| Compound | Symmetry | Case | Method | Remark | Result |
|---|---|---|---|---|---|
| plutonium(III) hydride | P6$_3$/mmc, no. 194 | plutonium-site hafnium, 1 in every 6 substituted | DFT-PBEsol | not the ground state | lattice parameter a 3.613 Å; unit cell dimension c 6.450 Å; average of the 11 shortest interatomic distances from the doping site 2.110 Å; ΔV$_{atom}$/V$_{atom}$ -4.686 % |
| La$_2$OS$_2$ | Ibam, no. 72 | oxygen-site nitrogen, 1 in every 6 substituted | r2SCAN+rVV10 | - | total magnetization of the cell 1 μ_B; highest spin moment of any atom 0.602 μ_B |
| xenotime-type scandium orthoarsenate | - | (110) surface plane, t$_{film}$ = 4.8 Å | DFT-PBEsol | - | VBM depth below vacuum 7.87 eV |
| CoPt2Ni4 | C2/m | - | HISS | - | net spin moment 0.89 Bohr magnetons per atom |
| Sc$_2$RuZn$_2$ | I4/mmm, no. 139 | (101) surface plane, t$_{film}$ = 9.4 Å | r2SCAN+SOC | - | work function 3.21 eV |
| WMo$_3$Ge$_5$Si$_3$ | P4mm, no. 99 | neutral silicon-on-molybdenum antisite (next to 9 Ge and 1 Si), 48 atoms per supercell | DFT-PBEsol | - | DOS within ~0.4 eV of E$_F$ 0.255 states/eV per atom |
| Sn3Ge7Si6 | R3m | neutral Ge interstitial, 48-atom cell, from the pure elements | DFT-PBEsol | doubtful | E$_{form}$ 2.05 eV |
| ZnInSn | F-43m, no. 216 | - | MACE-MPA-0 (machine-learned potential) | - | lowest ω$_{opt}$(Γ) (< 0 if imaginary) 77.96 cm⁻¹ |
| Hf$_2$TiMoN$_2$ | Amm2, no. 38 | nitrogen-site phosphorus (next to 4 Hf, 1 Mo and 1 Ti), 1 in every 8 substituted | SevenNet-0 (machine-learned potential) | - | energy of substitution 2.23 eV |
| Hf$_4$Zr$_2$C$_3$O$_2$ | C2, no. 5 | - | DFT (r2SCAN) | - | mean interatomic distance between zirconium and its 5 nearest neighbouring atoms 2.313 Å; mean interatomic distance between hafnium and its 5 nearest neighbouring atoms 2.285 Å |
| SrHOBr | P6$_3$mc, no. 186 | - | WC | - | computed band gap 4.28 eV |
| CaPd$_4$In$_2$ | I4/mcm, no. 140 | - | PET-OMat-S (machine-learned potential) | without LO-TO splitting | highest Γ-point phonon frequency 202 cm⁻¹ |